Calculations on an O atom (of a hydroxyl; neighbours Zn at 2.08 Å (which has 4 O), Ga at 2.13 Å (5 O), In at 2.18 Å (5 O); H at 0.974 Å; 0.97 Å from the defect) at interstitial H (charge +1; as a hydroxyl; nearest metals Zn at 2.5 Å, Ga at 2.5 Å, In at 2.6 Å, In at 3.4 Å and In at 3.4 Å) in a-InGaZnO₄ with LAK on r2SCAN geometries (remark: such values missed their lab check; a learned potential made the glass) yield a ¹⁷O quadrupole coupling constant (C_Q) of -6.14 MHz and an EFG tensor asymmetry of 0.43.
Calculations on a 3-atom Rh cluster on bare RuO2(110) (unreacted with the surface) with PBEsol (remark: the same calculation in r2SCAN+rVV10 missed its lab check; the slab's magnetism may be an artefact; its magnetic state differs between methods) yield an energy of the heaped or upright form less the flat-lying form of 0.96 eV.
Calculations on V_O near the Al₂O₃/GaN(0001) interface (2.7 Å into the amorphous Al2O3 from interface 1, the Ga face, (0001), of GaN against Al2O3, total charge 0, reaction: the O vacancy + H2 → 2 H on its cations) with HISS (remark: one path at one site in one model; not checked against measurements) yield a back-reaction barrier, E_b,rev of 1.82 eV.
With r2SCAN+rVV10, we obtain for a neutral As atom on Si's site in clean Si(001)-2×1, with its top layer of Ge (2.36 nm² cell) a mean As–host bond distance with As in the 2nd atomic layer of 2.46 Å, a mean length of the As atom's bonds to the host (in the third atomic layer (between the dimer rows)) of 2.44 Å, a mean length of the As atom's bonds to the host (in the third atomic layer (under a dimer row)) of 2.40 Å, a mean length of the As atom's bonds to the host (in the fourth atomic layer (between the dimer rows)) of 2.44 Å, a mean length of the As atom's bonds to the host (in the fourth atomic layer (under a dimer row)) of 2.41 Å and an average As–host bond length for As in the sixth atomic layer of 2.42 Å.
Calculations on Cd substituting for Al at an intrinsic stacking fault (ISF) on (111) in AlP (aluminium phosphide) (F-43m) (charge state -1, relative to its bulk site on the lower-energy side of the polar fault) with HSE06 on r2SCAN geometries (VASP) (remark: not checked against measurements; uncertain by about 0.005 eV from the potential step across the fault) yield a relative energy of the site with local hexagonal stacking 0.4 Å from the fault midplane on the cation-face side of 0.003 eV and a segregation energy E_seg (negative if favourable) in locally hexagonal stacking, 2.8 Å from the fault centre on the anion-face side of -0.021 eV.
With r2SCAN+rVV10//rev-vdW-DF2, we obtain for Al(acac)(CH3)2 adsorbed on Ru(10-11) (acac: acetylacetonate) (remark: the same calculation in rev-vdW-DF2 missed its lab check on binding energies) an adsorption free energy in the harmonic approximation at 200 °C and 10 Pa of -2.00 eV, an adsorption free energy in the harmonic approximation at 300 °C and 10 Pa of -1.65 eV and an adsorption free energy in the harmonic approximation at 400 °C and 10 Pa of -1.30 eV.
Calculations on the gas-phase reaction In(nPr)Cl2 → InHCl2 + propene with transition-state theory on r2SCAN-D4//PBE0-D3(BJ) (remark: not checked against measurements) yield a log10[k∞(200 °C)/s⁻¹] of -7.3, a log10[k∞(300 °C)/s⁻¹] of -3.7 and a log10[k∞(400 °C)/s⁻¹] of -1.2.
Calculations on RuAl (ruthenium monoaluminide) (Pm-3m) (under equibiaxial tensile strain in the (100) plane, relaxed along the normal) with r2SCAN yield a small-strain biaxial modulus of 355 GPa.